DFT results

Within a mean-field microkinetic model on rev-vdW-DF2 (worse than guessing on published processes), ruthenium thermal ALD on the Ru(0001) surface with alternating exposures to Ru(C$_{6}$H$_{6}$)(trimethylenemethane) and O$_{3}$ (doses: 10 Pa for 2 s then 100 Pa for 10 s, with 5 s purges, tmm: trimethylenemethane) (remark: this model missed its lab check; the model has no sink for the precursor's carbon, so any that stays limits growth; no growth of Ru, with solid RuO2 favoured; that may be false, as this functional puts deposition too far uphill; the lack of growth may be false, as a ligand can't leave in the model) is found to have a net areal density of Ru atoms added per cycle at 100 °C of 0.00 atoms/nm². The reaction Si-H* + SnCl4 → Si-SnCl3* + HCl on Si(110) covered by a monolayer of hydrogen (one atom bound to each uppermost Si) (1.25 nm² cell, gas at 10 Pa) was studied in transition-state theory on rev-vdW-DF2//r²SCAN+rVV10 (remark: this method missed its lab check on sticking probabilities; with estimated vibrations), where its log10(net TOF / s⁻¹) at 150 °C, without competing reactions equals -16.5, its log10(net TOF / s⁻¹) at 250 °C, without competing reactions equals -13.4, its log10(net TOF / s⁻¹) at 350 °C, without competing reactions equals -11.2 and its log10(net TOF / s⁻¹) at 450 °C, without competing reactions equals -9.6. Within hybrid DFT (HSE06), Ru$_{3}$Sn$_{7}$ [Im$\bar{3}$m] (r2SCAN structure) is found to have a Fermi velocity averaged over the Fermi surface of 5.03 ×10⁵ m/s. A Sn substitutional on Ga (SnGa) in ZnInGaO$_{4}$ [R3m] (ordered model, charge +1, no free-carrier scattering, 1e20 defects/cm³) was studied in r²SCAN + T-matrix and Boltzmann transport (remark: this method missed its lab check on dopants that give free carriers; the defect's scattering is probably a little low; the real, disordered material conducts heat much less well), where its lattice thermal conductivity perpendicular to the c axis at 300 K equals 25.2 W/(m·K) and its phonon thermal conductivity parallel to the c-axis at T = 300 K equals 19.0 W/(m·K).